Q: What does r2SCAN+rVV10 shifted to the HSE06 gap give for C18H16BrNO2 (P-1)?
A: The real part of the refractive index at 589 nm with the electric field 28° off the a axis is 1.72, the RI at 589 nm (vibration direction 15° from b) is 1.86 and the principal index of refraction at λ = 589 nm with vibration direction 46° from c is 2.12.

Q: What does HSE06 give for CaNi5Sn3 (Cmcm)?
A: The calculated band-gap energy is 0.00 eV.

Q: What does r2SCAN give for YbCuBi (P63/mmc)?
A: The imaginary part of the dielectric constant due to interband transitions at 3 eV is 13 and the imaginary part of the dielectric constant due to interband transitions at 5 eV is 7.9.

Task: estimate the r2SCAN result for Ti5WSn2 (I4/mmm).
Answer: reflectance at a wavelength of 450 nm 51 %, reflectance at a wavelength of 550 nm 51 %, reflectance at a wavelength of 633 nm 50 % and reflectance at a wavelength of 650 nm 50 %

Q: What does r2SCAN give for NiRh4Al5 (P4/mmm)?
A: The σ_abs/V for a small spherical nanoparticle in water at λ = 400–700 nm is 19 μm²/μm³ and the σ_abs/V for a small spherical nanoparticle in water at λ = 700–1350 nm is 7.1 μm²/μm³.

Q: What does r2SCAN give for ErCuAl (P-62m) (remark: 4f levels left out)?
A: The calculated band-gap energy is 0.00 eV.

Q: What does r2SCAN give for PrRh2B2C (I4/mmm)?
A: The imaginary part of the dielectric constant due to interband transitions at 0.5 eV is 27, the imaginary part of the dielectric constant due to interband transitions at 0.75 eV is 25, the imaginary part of the dielectric constant due to interband transitions at 1 eV is 21, the imaginary part of the dielectric constant due to interband transitions at 1.25 eV is 20, the imaginary part of the dielectric constant due to interband transitions at 1.5 eV is 17 and the imaginary part of the dielectric constant due to interband transitions at 2 eV is 17.

Q: What does r2SCAN give for VMnRuZn (F-43m)?
A: The mean net atomic charge of V from Bader analysis is 0.91 e, the mean net atomic charge of Mn from Bader analysis is 0.22 e, the mean net atomic charge of Ru from Bader analysis is -1.09 e and the mean net atomic charge of Zn from Bader analysis is -0.04 e.

Q: What does r2SCAN give for La2FeIr2 (Immm)?
A: The La 5d orbital occupancy per atom is 2.2, the band center ε_5d − EF of occupied La states is -2.65 eV, the La 4f orbital occupancy per atom is 0.2, the band center ε_4f − EF of occupied La states is -2.13 eV, the Fe 3d orbital occupancy per atom is 6.5 and the band center ε_3d − EF of occupied Fe states is -3.35 eV.

Q: What does HSE06 give for BaYCoMnO5 (Cm)?
A: The calculated band-gap energy is 0.00 eV.

Q: What does HSE06 give for K2NaAgCl4 (Imma)?
A: The calculated minimum vertical gap between the valence and conduction bands is 4.72 eV and the calculated band-gap energy (incl. SOC) is 4.58 eV.

Q: What does r2SCAN+rVV10 give for C13H13NO3 (P21)?
A: The electron density-of-states effective mass is 8.4 m_e, the effective density of states for electrons at T = 300 K is 6.1e+20 cm^-3, the energy of the next conduction band above the lowest one is 0.20 eV, the effective mass (holes) is 10 m_e, the density of states effective mass of holes is 6.7 m_e and the valence band effective density of states Nv at 300 K is 4.4e+20 cm^-3.

Task: estimate the r2SCAN result for BaMg2Cu (Cmcm).
Answer: imaginary part of the dielectric constant due to interband transitions at 0.5 eV 70, imaginary part of the dielectric constant due to interband transitions at 0.75 eV 46, imaginary part of the dielectric constant due to interband transitions at 1 eV 30, imaginary part of the dielectric constant due to interband transitions at 1.25 eV 22, imaginary part of the dielectric constant due to interband transitions at 1.5 eV 16 and imaginary part of the dielectric constant due to interband transitions at 2 eV 18

Q: What does r2SCAN give for BaAg8As4 (I4/m)?
A: The Ba 5p orbital occupancy per atom is 6.0, the band center ε_5p − EF of occupied Ba states is -13.95 eV, the Ag 4d orbital occupancy per atom is 9.8, the band center ε_4d − EF of occupied Ag states is -4.62 eV, the As 4s orbital occupancy per atom is 1.8 and the band center ε_4s − EF of occupied As states is -10.75 eV.

Task: estimate the r2SCAN+U result for Ba2BiPuO6 (C2/m).
Answer: average volume per atom 16.9 Å³ per atom

Task: estimate the r2SCAN result for NbV3Mo4 (P4/mmm).
Answer: σ_abs/V for a small spherical nanoparticle in water at λ = 400–700 nm 10 μm²/μm³ and σ_abs/V for a small spherical nanoparticle in water at λ = 700–1350 nm 3.9 μm²/μm³

Task: estimate the r2SCAN result for SrAg6Al2 (P4/mmm).
Answer: DOS at EF 0.38 per eV per atom

Task: estimate the r2SCAN result for Sc2ZnSi2 (P4/mbm).
Answer: size of the Zn NMR quadrupolar coupling CQ 2.65 MHz, highest-frequency Zn NQR line 0.796 MHz, Vzz(Si) -3.40 ×10²¹ V/m² and electric field gradient asymmetry η at the silicon nucleus 0.16

Task: estimate the r2SCAN result for CmCr2B6 (Immm).
Answer: imaginary part of the dielectric constant due to interband transitions at 0.5 eV 53, imaginary part of the dielectric constant due to interband transitions at 0.75 eV 39, imaginary part of the dielectric constant due to interband transitions at 1 eV 35, imaginary part of the dielectric constant due to interband transitions at 1.25 eV 27, imaginary part of the dielectric constant due to interband transitions at 1.5 eV 24 and imaginary part of the dielectric constant due to interband transitions at 2 eV 16

Task: estimate the r2SCAN result for MgZrIr2 (P4/mmm).
Answer: density of states at the Fermi energy including spin-orbit interaction 0.17 per eV per atom and cohesive energy Ec including the spin-orbit interaction 5.80 eV/atom

Task: estimate the r2SCAN result for SrRh2Ge2 (I4/mmm).
Answer: bare conduction-electron plasma energy Ep 4.06 eV, minimum unscreened plasma energy over polarizations 3.54 eV, lowest bulk plasmon energy 13.58 eV, solar absorptance αs (opaque) 49 %, visible light transmission (VLT) through a 10 nm film 32 % and hyperbolic bandwidth 0.00 eV

Q: What does r2SCAN+U give for KAc2UO6 (Pnnm)?
A: The avg. Bader vol. (K) is 20.9 Å3, the avg. Bader vol. (Ac) is 23.9 Å3, the avg. Bader vol. (U) is 15.8 Å3 and the avg. Bader vol. (O) is 17.5 Å3.

Q: What does r2SCAN shifted to the HSE06 gap give for ordered Ge0.5Si0.5 (C2/m)?
A: The calculated absorption onset relative to the band gap is 0.43 eV, the photon energy hν at the 10 per micron onset of direct absorption is 2.33 eV, the coefficient of direct absorption for 589 nm light is 3.6 per μm and the photovoltaic efficiency limit of a 0.5 μm film from direct optical transitions is 20.3 %.

Q: What does r2SCAN give for Gd3Rh2Ag (P4/mmm)?
A: The net magnetic moment μ is 3.60 μB per atom.